Calculations on a surface Al atom (bonded to 5 O, and to F of the adsorbate; 2.0 Å below the adsorbate-free surface's top heavy atom) beside intact adsorbed SiMe3F on a-Al<sub>2</sub>O<sub>3</sub> with OH coverage of 7.2 nm⁻² (adsorbed at a surface density of 0.90 × 10¹⁴ per cm²) with PBEsol ΔSCF on r2SCAN+rVV10 geometries (remark: its lab check passed, but had no case like this; one small patch, and a learned potential made the glass; the surface is metastable, as it has a lower form) yield an Al 2p3/2 core-level shift with respect to the substrate line of 0.88 eV.

With PBEsol ΔSCF on r2SCAN+rVV10 geometries, we obtain for a surface Al atom (bonded to 6 Ru and 3 Al, and to O of the adsorbate; 0.1 Å above the adsorbate-free surface's top heavy atom) beside intact adsorbed SO2 on clean RuAl(110) surface (adsorbed at a surface density of 1.00 × 10¹⁴ per cm²) (remark: its lab check passed, but had no case like this) an Al 2p3/2 core-level shift with respect to the substrate line of 0.65 eV.